Computed values

With HSE06, we obtain for triclinic LaGaAl<sub>2</sub>O<sub>6</sub> in P-1 a density of 4.856 g/cm^3, an average nearest-neighbour interatomic distance of 1.864 Å, a cell parameter a of 6.481 Å, a cell length b of 6.617 Å, a c-axis lattice parameter of 7.246 Å and an average bond length from La to its 7 closest atoms of 2.501 Å.
With HSE06, we obtain for a (1 0 0)-oriented surface of orthorhombic Zn<sub>2</sub>GaNO<sub>2</sub> in Cmc2<sub>1</sub> (slab thickness = 4.8 Å) a calculated minimum direct band gap of 3.008 eV.
Calculations on a (10-10)-oriented surface of trigonal LiYCu<sub>2</sub>P<sub>2</sub> in P-3m1 (slab thickness = 13.6 Å) with r2SCAN yield a near-Fermi-level density of states (DOS, window half-width ≈ 0.2 eV) of 0.086 states/eV per atom.
With r2SCAN, we obtain for Rb2CdF2Cl2 in I4/mmm an E<sub>form</sub> of -2.38 eV atom⁻¹.
Calculations on a (0 1 0)-oriented surface of orthorhombic Sc<sub>2</sub>MnRh<sub>3</sub> in Cmmm (slab thickness = 13.1 Å) with HSE06 yield a total magnetic moment per atom of 0.81 Bohr magnetons per atom.
Calculations on a (1 1 0)-oriented surface of orthorhombic W<sub>2</sub>PtPd<sub>3</sub> in Pmm2 (slab thickness = 4.5 Å) with r2SCAN yield an average nearest-neighbour interatomic distance of 2.588 Å, a slab thickness between the outermost nuclei of 2.470 Å and a minimum nearest-neighbour distance of 2.413 Å.
With r2SCAN+SOC, we obtain for a Hf substitutional on Zr (Hf<sub>Zr</sub>) in monoclinic ZrTiIr in C2/m (1 out of 12) (remark: doubtful: it includes the strain energy of another functional's geometry) a substitution energy E<sub>sub</sub> of -0.02 eV.
Calculations on an Ir substitutional on Si (Ir<sub>Si</sub>) in cubic perovskite SrSiO<sub>3</sub> (with 25% iridium) with LDA yield a total magnetic moment per cell of 1 μ_B and a highest spin moment of any atom of 0.494 μ_B.
Calculations on the (100) surface of LuBiO4 in P21/c (7.6 Å film) with r2SCAN yield a γ<sub>surf</sub> of 1.20 J m-2.
With LDA, we obtain for a (11-20)-oriented surface of rhombohedral Ti<sub>2</sub>RhNiSb<sub>2</sub> in R3m (slab thickness = 4.2 Å) a total magnetic moment per atom of 0.16 Bohr magnetons per atom.
With HSE06, we obtain for an I substitutional on Br (I<sub>Br</sub>) (site 2 of 2) in triclinic CaHBr<sub>2</sub> in P-1 (1 out of 16) a calculated widest band gap in the vicinity of the Fermi level of 6.086 eV and a calculated energy separation between the highest filled and lowest empty states of 6.086 eV.
With r2SCAN+D3(BJ)-ATM, we obtain for a Cl substitutional on S (Cl<sub>S</sub>) in orthorhombic Cs<sub>2</sub>PdS<sub>2</sub> in Immm (1 out of 14) (remark: doubtful) a calculated widest band gap in the vicinity of the Fermi level of 0.525 eV.
With AM05, we obtain for Ta substituting for Ca in CaWO4 in C2/c (1 in 4) (remark: doubtful: the moment doesn't fit the electron count, so bands are partly filled on this k-mesh) a total magnetic moment per cell of 1.118 μ_B and a highest spin moment of any atom of 0.879 μ_B.
Calculations on Cd substituting for Ag (13-fold site) in Pd2Ag7 in P-62m (1 in 21) with HSE06 yield a near-Fermi-level density of states (DOS, window half-width ≈ 0.4 eV) of 0.250 states/eV per atom.
With r2SCAN, we obtain for a neutral As interstitial (As<sub>i</sub>) in zincblende AlAs in F-43m (54-atom supercell) a largest host-atom relaxation distance of 1.796 Å.
Calculations on the (100) surface of Sr2Ag2NiO2Se2 in I4/mmm (4.0 Å film) with HISS yield a total magnetic moment per atom of 0.20 Bohr magnetons per atom.
Calculations on a neutral Se-on-Te antisite (Se<sub>Te</sub>) (site 1 of 3) in trigonal Pb<sub>6</sub>SSe<sub>2</sub>Te<sub>3</sub> in P3m1 (36-atom supercell) with HSE06 (remark: doubtful: the cells may differ in a second way, such as a distortion that only some of them made, so their differences needn't come from the stated change) yield a calculated widest band gap in the vicinity of the Fermi level of 0.970 eV and a calculated energy separation between the highest filled and lowest empty states of 0.970 eV.
Calculations on orthorhombic Al<sub>2</sub>GeO<sub>5</sub> in Cmcm with LDA yield a calculated band-gap energy of 4.01 eV.
With PBEsol, we obtain for Nb5WGa2 in P-4m2 an E<sub>form</sub> of -0.17 eV atom⁻¹.
With PBEsol, we obtain for rhombohedral Hf<sub>2</sub>CS in R3m a near-Fermi-level density of states (DOS, window half-width ≈ 0.4 eV) of 0.147 states/eV per atom, a modulus of rigidity (Hill average) of 137.8 GPa, a VRH-averaged elastic modulus E of 332.9 GPa, an elastic tensor component C<sub>11</sub> of 352.1 GPa, an elastic tensor component C<sub>12</sub> of 88.43 GPa and an elastic tensor component C<sub>13</sub> of 118.0 GPa.
Calculations on a (0001) thin film of MnIr<sub>2</sub>Al<sub>4</sub> (film thickness ~13 Å, plane indexed on the ordered lattice, Ga replacing the outermost Al atoms) with LDA yield a total magnetic moment per atom of 0.44 Bohr magnetons per atom.
With HSE06, we obtain for a (1 1 0)-oriented surface of monoclinic Rb<sub>2</sub>Te<sub>5</sub> in C2/m (slab thickness = 6.7 Å) an ionization potential (IP) of 4.14 eV.
Calculations on a (11-20)-oriented surface of rhombohedral CaZnSbH in R-3m (slab thickness = 4.3 Å) with HSE06 yield a slab thickness between the outermost nuclei of 2.813 Å and a minimum nearest-neighbour distance of 1.679 Å.
Calculations on a (101) thin film of Mg<sub>2</sub>Y<sub>3</sub>Sc (~14 Å slab cut parallel to the {301} planes of the tetragonal parent structure) with r2SCAN yield a near-Fermi-level density of states (DOS, window half-width ≈ 0.2 eV) of 1.458 states/eV per atom.
With LDA, we obtain for a (11-20)-oriented surface of trigonal VMo<sub>2</sub>CrN<sub>4</sub> in P3m1 (slab thickness = 5.5 Å) an E<sub>vac</sub> − E<sub>F</sub> of 4.58 eV.
With LDA, we obtain for triclinic Ag<sub>17</sub>Cu<sub>3</sub> in P1 (remark: doubtful) a near-Fermi-level density of states (DOS, window half-width ≈ 0.4 eV) of 0.245 states/eV per atom.
With TM, we obtain for a (0 0 1)-oriented surface of orthorhombic NbPtGe in Pnma (slab thickness = 15.0 Å) (remark: doubtful: it includes the strain energy of another functional's geometry) a γ<sub>surf</sub> of 2.25 J m-2.
Calculations on tetragonal InAlPo<sub>2</sub> in I4/mcm with HSE06 yield a V/N of 32.7 Å³/atom.
With PBEsol, we obtain for a Ba substitutional on Sr (Ba<sub>Sr</sub>) in tetragonal SrLa<sub>2</sub>Ag in P4mm (1 out of 8) a near-Fermi-level density of states (DOS, window half-width ≈ 0.4 eV) of 1.177 states/eV per atom.
Calculations on a (11-20)-oriented surface of trigonal K<sub>3</sub>Na<sub>3</sub>Bi<sub>2</sub> in P3m1 (slab thickness = 5.6 Å) with HSE06 yield an electron affinity (EA) of 2.13 eV.
With PBEsol+U, we obtain for tetragonal NdRhSi<sub>3</sub> in I4mm a near-Fermi-level density of states (DOS, window half-width ≈ 0.2 eV) of 0.324 states/eV per atom, a spin polarization near the Fermi level of 2.47 % and a highest spin moment of any atom of 2.872 μ_B.
Calculations on a (1 0 0)-oriented surface of tetragonal AgSbS<sub>2</sub> in P4mm (slab thickness = 5.5 Å) with WC yield an ionization potential (IP) of 5.23 eV.